- Ni2PtSi2 in P4/mbm: r2SCAN meta-GGA interband imaginary permittivity ε″ at 0.5 eV 28, interband imaginary permittivity ε″ at 0.75 eV 26, interband imaginary permittivity ε″ at 1 eV 30, interband imaginary permittivity ε″ at 1.25 eV 29, interband imaginary permittivity ε″ at 1.5 eV 23, interband imaginary permittivity ε″ at 2 eV 19
- Y2RhIr4B4 (yttrium rhodium iridium boride) in Fmmm, #69: r2SCAN meta-GGA interband imaginary permittivity ε″ at 3 eV 12, interband imaginary permittivity ε″ at 5 eV 9.0